At the r2SCAN level, the (01-1) surface of La4AgO7 (P-1) shows a γ_surf of 0.83 J m-2. According to LDA, the (111) surface plane of orthorhombic HfSc₃Si₈ (No. 25) has a γ_surf of 1.73 J m-2. At the r2SCAN level, the (101) surface plane of orthorhombic B₃CHf₃ (No. 63) shows a γ_surf of 2.46 J m-2. According to r2SCAN, the (120) surface plane of monoclinic LuO₆TaTi (No. 14) has a γ_surf of 1.34 J m-2. According to r2SCAN, the (001) surface of ZrTiNi2 (Amm2) (no spin) has a γ_surf of 1.71 J m-2. At the r2SCAN level, the (202̄1) surface plane of hexagonal CaGe₄Ni₆ (No. 187) (spin-unpolarized) shows a γ_surf of 1.31 J m-2. According to r2SCAN, the (105) surface plane of tetragonal BiO₂Zr₂ (No. 139) has a γ_surf of 0.94 J m-2. According to r2SCAN, the (010) surface plane of monoclinic AlBaMg₁₁ (No. 12) has a γ_surf of 0.75 J m-2. At the r2SCAN level, the (111) surface plane of cubic Ge₇Pb (No. 215) shows a γ_surf of 0.94 J m-2. At the r2SCAN level, the (101) surface plane of orthorhombic Cs₂N₂O₅ (No. 46) (remark: may be polar) shows a γ_surf of 0.21 J m-2. At the r2SCAN level, the (110) surface of Ti6Ga2O (Fm-3m) shows a γ_surf of 2.19 J m-2. At the r2SCAN level, the (110) surface plane of cubic CoIr₃ (No. 221) shows a γ_surf of 2.67 J m-2. According to r2SCAN, the (021) surface plane of orthorhombic Lu₇Ru₂Te₂ (No. 44) (remark: perhaps lowered by a distortion) has a γ_surf of 0.90 J m-2. According to r2SCAN, the (101̄2) surface plane of ε-NNb (No. 194) has a γ_surf of 1.68 J m-2. At the r2SCAN level, the (223̄) surface plane of monoclinic AsBeGeP (No. 9) shows a γ_surf of 1.06 J m-2. According to r2SCAN, the (011̄5) surface plane of rhombohedral Bi₂Li₃Rh₂ (No. 160) has a γ_surf of 0.77 J m-2.